Computed values

With r2SCAN, we obtain for SrTeV₂O₈ (space group C2/m, No. 12) an absorption edge at α = 10 μm⁻¹ of 2.222 eV, a R(589 nm) of 24.59 %, a real part of the complex refractive index at 589 nm of 2.959 and a real part of the complex refractive index at 193 nm of 2.237.
With r2SCAN, we obtain for Ge2Mg2Se2STe (space group Cm) an absorption edge at α = 10 μm⁻¹ of 1.885 eV, a R(589 nm) of 45.92 %, a real part of the complex refractive index at 589 nm of 4.908, an extinction coefficient k at 589 nm of 1.182, a real part of the complex refractive index at 193 nm of 1.639 and an extinction coefficient k at 193 nm of 1.995.